DFT-PBEsol predicts that Sr2CdBi2 [Cmc21] has a formation energy per atom of -0.74 eV/atom. vdW-DF2 gives Ta3Hf2Cr3C8 [P2/m] (remark: doubtful: it includes the strain energy of another functional's geometry) a formation energy per atom of -0.34 eV/atom. mBEEF predicts that TiSe3 (titanium triselenide) [Cmcm] (remark: doubtful: it includes the strain energy of another functional's geometry) has a formation energy per atom of -0.82 eV/atom. DFT-PBEsol gives Li6PO5Br [F-43m] a formation energy per atom of -2.23 eV/atom. SCAN gives LaTlS2 [Imma] (remark: doubtful: it includes the strain energy of another functional's geometry) a formation energy per atom of -1.63 eV/atom. DFT-HSE06 predicts that Ti5Al3 [Cmmm] has a formation energy per atom of -0.32 eV/atom. TM gives Ga3Ir3NbTa2 [Amm2] (remark: doubtful: it includes the strain energy of another functional's geometry) a formation energy per atom of -0.60 eV/atom. vdW-DF predicts that Mg3CdO4 [R-3m] (remark: doubtful: it includes the strain energy of another functional's geometry) has a formation energy per atom of -2.44 eV/atom. SCAN gives KBaHgSb [P-43m] a formation energy per atom of -0.78 eV/atom. DFT-r2SCAN predicts that Pb3Sn2SSe4 [R3m] has a formation energy per atom of -0.56 eV/atom. r²SCAN+rVV10 gives Ga4N3P [R3m] a formation energy per atom of -0.47 eV/atom. rev-vdW-DF2 gives NiGeSe2 [P4/nmm] a formation energy per atom of 0.01 eV/atom. DFT-HSE06 predicts that InScAl2N4 [I-4m2] has a formation energy per atom of -1.00 eV/atom. PET-OMAD-S (machine-learned potential) gives Zn2Ag2Sr3P4 [P-3m1] a formation energy per atom of -0.73 eV/atom. DFT-r2SCAN predicts that double perovskite OsCuBa2O6 (remark: doubtful: it includes the strain energy of another functional's geometry) has a formation energy per atom of -1.91 eV/atom. DFT-HSE06 predicts that Au2Ni7 [P-62m] (remark: doubtful) has a formation energy per atom of 0.01 eV/atom. DFT-r2SCAN gives Cu2SrO3 [Pmmn] a formation energy per atom of -1.54 eV/atom. DFT-HSE06 predicts that PtPd4Se [C2/m] (remark: doubtful: it includes the strain energy of another functional's geometry) has a formation energy per atom of -0.16 eV/atom. DFT-PBEsol predicts that In2Sb4O8BrCl [I4/mmm] has a formation energy per atom of -1.44 eV/atom. DFT-HSE06 gives TiNi2Al5 [P2/m] a formation energy per atom of -0.26 eV/atom. PET-OMAD-S (machine-learned potential) predicts that Ga6PdBa [P4/mmm] has a formation energy per atom of -0.47 eV/atom. DFT-HSE06 predicts that HgSn2PbS4 [P2/m] (remark: doubtful: it includes the strain energy of another functional's geometry) has a formation energy per atom of -0.28 eV/atom. r²SCAN+rVV10 gives MoSnS4 [Cm] a formation energy per atom of -0.46 eV/atom. DFT-HSE06 gives Au2Cs3Cl3IBr [I-4m2] a formation energy per atom of -1.21 eV/atom. WC predicts that Au2KPSe4 [I222] (remark: doubtful: it includes the strain energy of another functional's geometry) has a formation energy per atom of -0.30 eV/atom. BLYP predicts that Pb2Te3 [C2/c] (remark: doubtful: it includes the strain energy of another functional's geometry) has a formation energy per atom of -0.20 eV/atom. PET-OMat-S (machine-learned potential) predicts that NiNb5 [P4/mmm] has a formation energy per atom of -0.02 eV/atom. HSE06+D3(BJ) gives SnNbS2Se2 [C2/m] a formation energy per atom of -0.71 eV/atom. DFT-PBEsol gives SnZrCu4S6 [Cm] a formation energy per atom of -0.59 eV/atom. MACE-MPA-0 (machine-learned potential) gives Sn3AlLa12 [P4/mmm] a formation energy per atom of -0.42 eV/atom. DFT-PBEsol gives Sr3PSb [Pmmn] a formation energy per atom of -1.06 eV/atom. DFT-r2SCAN gives Sc2Ga2Se3Te3 [P2/m] (remark: doubtful: it includes the strain energy of another functional's geometry) a formation energy per atom of -1.03 eV/atom.